Simulation summary

With HSE06 at r2SCAN's lattice, we obtain for a Si_In-Ga_In pair in bixbyite indium sesquioxide (Ia-3) (charge +1, C1 symmetry) a mean distance from Si to 4 O neighbours (for the defect's Si) of 1.686 Å.
With RPBE at r2SCAN's lattice, we obtain for a Si_Zr-Ga_Zr pair in monoclinic zirconium oxide (P2₁/c) (charge -1, C1 symmetry) a mean distance from Si to 4 O neighbours (for the defect's Si) of 1.674 Å.